oxygen vacancy near the a-SiO2/a-InGaZnO4 interface (model 2) (distance from interface 2 into the amorphous InGaZnO4: 1.3 Å) was studied in TASK (remark: one site in one model; the glass itself may hold the carrier; a lower structure may be missing; the same calculation in HSE06 missed its lab check), where its transition level above valence band of amorphous InGaZnO4 (+2/0) equals 1.97 eV.
V_O with 2 added H near the a-Al2O3/a-InGaZnO4 interface (distance from interface 2 into the amorphous InGaZnO4: 6.6 Å) was studied in DFT-r2SCAN (remark: one site in one model; a metastable level in HSE06; the glass itself may hold the carrier; the passivant doesn't stay bonded at the defect; includes a wider rearrangement of the stack; the same calculation in HSE06 missed its lab check), where its transition level above valence band of amorphous InGaZnO4 (+3/+2) equals 0.68 eV.